Task: estimate the DFT (PBEsol) result for Fe1 Mn1 O6 Sb2 (space group R3, rhombohedral) (remark: not the ground state; doubtful).
Answer: DOS near E_F (about ±0.4 eV) 0.372 states/eV per atom and spin polarization P close to the Fermi level -87.39 %

Task: estimate the LAK result for Ge1 Ni4 Si3 (space group Pmm2, orthorhombic).
Answer: DOS near E_F (about ±0.4 eV) 0.285 states/eV per atom

Task: estimate the DFT (PBEsol) result for the Hf_Nb defect in C2 Nb1 Ta1 (space group P4/mmm, tetragonal) (1 of 8 replaced).
Answer: DOS near E_F (about ±0.4 eV) 0.336 states/eV per atom

Q: What does PBE+D3(BJ) give for Al1 Bi1 Mg14 (space group P-6m2, hexagonal)?
A: The DOS near E_F (about ±0.4 eV) is 0.395 states/eV per atom.

Task: estimate the DFT (PBE) result for the Ag_Mg defect (next to 2 P and 2 Se) in Mg4 P2 Se1 (space group P4/mmm, tetragonal) (1 of 16 replaced).
Answer: DOS near E_F (about ±0.4 eV) 0.413 states/eV per atom

Q: What does DFT (PBE) give for the Si_Al defect in Al1 Ga1 N1 P1 (space group R3m, rhombohedral) (1 of 7 replaced)?
A: The DOS near E_F (about ±0.4 eV) is 0.178 states/eV per atom.

Task: estimate the DFT (PBEsol) result for WMo3N4 (space group P-3m1).
Answer: DOS near E_F (about ±0.4 eV) 0.386 states/eV per atom

Q: What does DFT-LDA give for the H_i⁰ defect in S2 Se2 Ti1 Zr1 (space group P-3m1, trigonal) (24-atom supercell) (remark: doubtful)?
A: The DOS near E_F (about ±0.4 eV) is 0.263 states/eV per atom.

Task: estimate the WC result for the (100) surface plane of Ge2 Ni1 Pt1 (space group Pmn21, orthorhombic) (3.6 Å thick film).
Answer: DOS near E_F (about ±0.4 eV) 0.508 states/eV per atom

Q: What does DFT (PBEsol) give for cubic Laves phase SrPd2?
A: The DOS near E_F (about ±0.4 eV) is 0.452 states/eV per atom.

Task: estimate the PBE+D3(BJ) result for the V_S⁰ defect (site 2 of 3) in Hf2 S3 Te1 (space group P3m1, trigonal) (24-atom supercell).
Answer: DOS near E_F (about ±0.4 eV) 0.348 states/eV per atom

Task: estimate the DFT (PBE) result for C1 Ta1 (space group P63mc, hexagonal).
Answer: DOS near E_F (about ±0.4 eV) 0.365 states/eV per atom